Relaxed structures from a DFT study of C on O's site next to Y on Al's site in Al2O3 (R-3c)

They can include metastable forms, forms that only their symmetry keeps from distorting, and reference structures, such as a clean host or a free molecule. Many lattices were held, and may come from another functional. Learned potentials proposed many of the starting structures, and made any amorphous part.

A supercell with the defect (75 Al, 1 C, 113 O and 1 Y atoms, charge -1, net moment 1 μB), relaxed in HSE06:
190
Lattice="4.7596 10.9917 -4.3321 7.1393 -9.6178 -4.3321 -11.8989 -1.374 -4.3321" pbc="T T T"
Al -0.001 0 -11.07
Al 0.001 -2.743 -10.583
Al -2.381 1.372 -10.593
Al 2.371 1.378 -10.588
O -3.107 -2.855 -9.755
O -0.732 -1.26 -9.753
O 4.027 -1.246 -9.753
O -3.305 -0.013 -9.783
O 1.453 0.002 -9.756
O -0.728 1.258 -9.763
O -3.105 2.859 -9.766
O 1.65 2.864 -9.753
O -0.92 4.122 -9.752
O -3.102 5.383 -9.758
O -3.101 -5.369 -9.738
O -0.931 -4.108 -9.738
O 1.639 -2.836 -9.744
O 6.206 0.004 -9.749
O 4.016 1.267 -9.744
Al -4.745 -5.471 -8.879
Al -0.015 -5.481 -8.898
Al -2.385 -1.368 -8.915
Al 2.374 -1.365 -8.907
Al 7.139 -1.36 -8.907
Al -4.755 2.73 -8.911
Al 0.002 2.746 -8.906
Al 4.742 2.751 -8.894
Al -2.383 6.859 -8.904
Al -4.763 -8.22 -8.402
Al -2.382 -4.112 -8.422
Al 2.373 -4.118 -8.424
Al -4.77 -0.019 -8.448
Al -0.008 0.007 -8.42
Al 4.755 0.012 -8.431
Al 9.536 -0.001 -8.422
Al -2.385 4.109 -8.409
Al 2.374 4.119 -8.418
Al -4.766 8.238 -8.426
O -4.064 1.455 -7.678
O -4.068 4.05 -7.652
O -3.848 -9.612 -7.59
O -6.413 -8.356 -7.585
O -1.662 -8.356 -7.58
O -4.02 -6.75 -7.557
O 0.688 -6.737 -7.575
O -6.211 -5.487 -7.566
O -1.473 -5.484 -7.573
O -4.03 -4.233 -7.576
O 0.72 -4.226 -7.573
O 5.496 -4.116 -7.597
O -6.417 -2.641 -7.585
O -1.651 -2.642 -7.582
O 3.101 -2.619 -7.576
O 7.879 -2.616 -7.58
O -3.853 -1.412 -7.625
O 0.918 -1.366 -7.579
O 10.442 -1.374 -7.571
O 5.689 -1.344 -7.582
O -6.419 -0.124 -7.593
O -1.668 -0.128 -7.607
O 3.112 -0.11 -7.588
O 7.874 -0.1 -7.601
O 0.764 1.488 -7.623
O 5.48 1.486 -7.586
O 10.25 1.49 -7.594
O -6.234 2.746 -7.581
O -1.424 2.734 -7.624
O 3.302 2.749 -7.58
O 8.065 2.747 -7.597
O 0.738 4.013 -7.581
O 5.48 4.013 -7.576
O -6.412 5.617 -7.582
O -1.654 5.603 -7.575
O 3.112 5.593 -7.575
O -3.837 6.88 -7.588
O 0.925 6.866 -7.578
O -6.41 8.133 -7.578
O -1.655 8.127 -7.583
O -4.056 9.725 -7.581
O 3.299 -5.454 -7.523
Al -2.431 1.357 -6.753
Al 7.134 1.38 -6.753
Al -7.135 -6.868 -6.732
Al -2.379 -6.868 -6.73
Al 2.324 -6.824 -6.719
Al -4.769 -2.751 -6.742
Al 0.001 -2.746 -6.737
Al 4.76 -2.702 -6.74
Al 9.526 -2.738 -6.732
Al -7.147 1.361 -6.743
Al 2.379 1.372 -6.742
Al -4.754 5.503 -6.738
Al 0.008 5.493 -6.733
Al 4.763 5.49 -6.733
Al -2.412 9.605 -6.745
Al 2.325 -9.611 -6.26
Al -0.021 -5.489 -6.254
Al -7.153 -1.377 -6.266
Al -2.389 -1.4 -6.275
Al 2.388 -1.384 -6.267
Al 7.146 -1.366 -6.261
Al -0.017 2.729 -6.259
Al 4.755 2.748 -6.259
Al -9.495 2.776 -6.254
Al -4.813 2.767 -6.259
Al -2.372 6.89 -6.264
Al 2.394 6.854 -6.255
Al 7.143 6.857 -6.252
Al -4.758 -5.499 -6.244
Al 4.796 -5.441 -6.23
O 4.037 -9.714 -5.461
O 3.849 -6.88 -5.451
O -3.201 0.004 -5.496
O -0.756 1.253 -5.508
C -3.067 2.766 -5.543
O 1.621 -8.124 -5.375
O 6.407 -8.134 -5.444
O -0.933 -6.868 -5.412
O -3.109 -5.608 -5.405
O 1.637 -5.606 -5.403
O -5.491 -4.018 -5.409
O -0.731 -4.023 -5.405
O 4.045 -3.99 -5.397
O -8.062 -2.755 -5.419
O -3.308 -2.771 -5.418
O 1.469 -2.764 -5.423
O 6.227 -2.73 -5.405
O -10.244 -1.497 -5.412
O -5.515 -1.514 -5.424
O -0.717 -1.53 -5.428
O 4.037 -1.482 -5.419
O -7.899 0.103 -5.429
O 1.701 0.093 -5.415
O 6.404 0.113 -5.43
O -10.427 1.389 -5.402
O -5.745 1.352 -5.433
O 3.841 1.377 -5.417
O -7.878 2.644 -5.405
O 1.66 2.636 -5.415
O 6.399 2.632 -5.448
O 4.032 4.232 -5.411
O -5.541 4.285 -5.423
O -0.657 4.285 -5.411
O 1.488 5.513 -5.402
O 6.212 5.484 -5.426
O -3.32 5.584 -5.405
O -0.714 6.785 -5.427
O 4.041 6.753 -5.411
O 6.419 8.343 -5.409
O 1.657 8.352 -5.415
O 3.85 9.59 -5.374
O 6.439 -5.572 -5.338
Al 4.764 -8.242 -4.576
Al -2.381 -4.131 -4.566
Al 2.389 -4.124 -4.568
Al 0.067 -0.07 -4.596
Al -9.526 -0.006 -4.569
Al -4.816 -0.022 -4.606
Al 4.756 0.001 -4.577
Al 2.388 4.123 -4.57
Al -2.341 4.244 -4.579
Al 4.77 8.23 -4.557
Al 2.368 -6.88 -4.088
Al -4.76 -2.755 -4.093
Al 0.009 -2.768 -4.088
Al 4.769 -2.751 -4.09
Al -7.154 1.371 -4.092
Al 2.381 1.376 -4.095
Al 0.026 5.517 -4.085
Al 4.769 5.497 -4.09
Y -2.354 1.445 -3.93
O 3.115 -5.396 -3.26
O -4.035 -1.263 -3.252
O 0.816 -1.312 -3.269
O -6.299 -0.052 -3.27
O 3.307 -0.004 -3.251
O 0.932 -4.133 -3.247
O -1.644 -2.904 -3.24
O 3.126 -2.878 -3.246
O -1.301 -0.245 -3.215
O -4.318 1.25 -3.208
O 0.734 1.26 -3.237
O 3.111 2.861 -3.249
O 0.976 4.16 -3.228
O 3.131 5.399 -3.238
O -1.47 3.149 -3.142
Al -2.38 -1.435 -2.39
Al 2.411 -1.396 -2.408
Al 0.086 2.79 -2.357
Al 0.024 -0.045 -1.922
